DFT results

At the PET-OMat-S (machine-learned potential) level, Sc2TeSe (space group R3m) shows a shear modulus (Hill average) of 39.37 GPa, a Young's modulus (Hill average) of 99.81 GPa, an elastic constant C11 of 111.0 GPa, an elastic constant C12 of 35.16 GPa, an elastic constant C13 of 58.50 GPa and an elastic constant C33 of 127.2 GPa.

According to WC, tetragonal Ta2RhAuCo2Cd2 (space group #115) (SL with (m, n) = (1, 1)) has a net moment of 0.08 μB per atom.